* tetragonal BaSc2Sb2 (I4/mmm, #139): r2SCAN+rVV10 Sc quadrupolar coupling constant CQ (absolute value) 11.6 MHz, highest pure quadrupole resonance frequency of scandium 2.49 MHz, electric field gradient (EFG) Vzz at antimony nuclei 8.06 ×10²¹ V/m², EFG asymmetry (Sb) 0.00, Sb quadrupolar coupling constant CQ (absolute value) 106 MHz, highest pure quadrupole resonance frequency of antimony 31.7 MHz
* tetragonal Ba2MnNbO6 (I4/mmm, #139): r2SCAN+U Mn quadrupolar coupling constant CQ (absolute value) 14.3 MHz, highest pure quadrupole resonance frequency of manganese 4.30 MHz, electric field gradient (EFG) Vzz at niobium nuclei -9.73 ×10²¹ V/m², EFG asymmetry (Nb) 0.00, Nb quadrupolar coupling constant CQ (absolute value) 75.3 MHz, highest pure quadrupole resonance frequency of niobium 12.5 MHz
* hexagonal Hf3NiCu2Zn3 (P-62m, #189): r²SCAN Ni quadrupolar coupling constant CQ (absolute value) 1.08 MHz, highest pure quadrupole resonance frequency of nickel 0.541 MHz, electric field gradient (EFG) Vzz at copper nuclei 3.18 ×10²¹ V/m², EFG asymmetry (Cu) 0.00, Cu quadrupolar coupling constant CQ (absolute value) 16.9 MHz, highest pure quadrupole resonance frequency of copper 8.45 MHz
* cubic Rb2CuFeCl6 (Fm-3m, #225): r2SCAN+U Cl quadrupolar coupling constant CQ (absolute value) 32.0 MHz, highest pure quadrupole resonance frequency of chlorine 16.0 MHz
* tetragonal Eu2ZnSi2O7 (P-42_1m, #113): r²SCAN Zn quadrupolar coupling constant CQ (absolute value) 10.8 MHz, highest pure quadrupole resonance frequency of zinc 3.25 MHz, electric field gradient (EFG) Vzz at silicon nuclei 3.50 ×10²¹ V/m², EFG asymmetry (Si) 0.81
* orthorhombic BaPd5Ge2 (Immm, #71): r²SCAN Ge quadrupolar coupling constant CQ (absolute value) 37.0 MHz, highest pure quadrupole resonance frequency of germanium 6.07 MHz
* monoclinic Pd3GaSb (P2_1/m, #11): r²SCAN Sb quadrupolar coupling constant CQ (absolute value) 132 MHz, highest pure quadrupole resonance frequency of antimony 35.5 MHz
* hexagonal Sc3Mg3CuGe2 (P-62m, #189): r²SCAN Mg quadrupolar coupling constant CQ (absolute value) 3.42 MHz, highest pure quadrupole resonance frequency of magnesium 1.00 MHz, electric field gradient (EFG) Vzz at copper nuclei 1.24 ×10²¹ V/m², EFG asymmetry (Cu) 0.00, Cu quadrupolar coupling constant CQ (absolute value) 6.60 MHz, highest pure quadrupole resonance frequency of copper 3.30 MHz
* rhombohedral CsK2BiI6 (R3, #146): r2SCAN+rVV10 Bi quadrupolar coupling constant CQ (absolute value) 12.3 MHz, highest pure quadrupole resonance frequency of bismuth 2.04 MHz
* triclinic C30H28N6NiO4S2 (P-1, #2): r2SCAN+rVV10 S quadrupolar coupling constant CQ (absolute value) 30.8 MHz, highest pure quadrupole resonance frequency of sulfur 15.8 MHz
* tetragonal ScZrTi2P2 (I4mm, #107): r²SCAN Zr quadrupolar coupling constant CQ (absolute value) 24.2 MHz, highest pure quadrupole resonance frequency of zirconium 7.27 MHz, electric field gradient (EFG) Vzz at titanium nuclei -2.25 ×10²¹ V/m², EFG asymmetry (Ti) 0.77, Ti quadrupolar coupling constant CQ (absolute value) 13.4 MHz, highest pure quadrupole resonance frequency of titanium 2.69 MHz
* trigonal NdAl2Ge2 (P-3m1, #164): r²SCAN Ge quadrupolar coupling constant CQ (absolute value) 9.83 MHz, highest pure quadrupole resonance frequency of germanium 1.64 MHz
* tetragonal ordered CaZn2In1.5Ga0.5 (P-4m2, #115): r²SCAN Ga quadrupolar coupling constant CQ (absolute value) 17.8 MHz, highest pure quadrupole resonance frequency of gallium 8.89 MHz
* monoclinic TlAgZrSe3 (P2_1/m, #11): r2SCAN+rVV10 Zr quadrupolar coupling constant CQ (absolute value) 16.9 MHz, highest pure quadrupole resonance frequency of zirconium 4.76 MHz
* tetragonal TiTaMo6 (P4/mmm, #123): r²SCAN Ta quadrupolar coupling constant CQ (absolute value) 77.4 MHz, highest pure quadrupole resonance frequency of tantalum 16.6 MHz
* tetragonal CaTa2Al4 (I4/mmm, #139): r²SCAN Ta quadrupolar coupling constant CQ (absolute value) 1985 MHz, highest pure quadrupole resonance frequency of tantalum 425 MHz, electric field gradient (EFG) Vzz at aluminum nuclei -3.42 ×10²¹ V/m², EFG asymmetry (Al) 0.58, Al quadrupolar coupling constant CQ (absolute value) 12.1 MHz, highest pure quadrupole resonance frequency of aluminum 3.44 MHz